Computed values

At the r2SCAN+D4 level, Ge2P2S6 in P21/c shows an E$_{form}$ of -0.28 eV/atom.
According to HSE06, NaIO4 in P21/c has an E$_{form}$ of -0.53 eV/atom. In experiments on NaIO4 (I41/a), the formation enthalpy is -429 kJ/mol (298 K).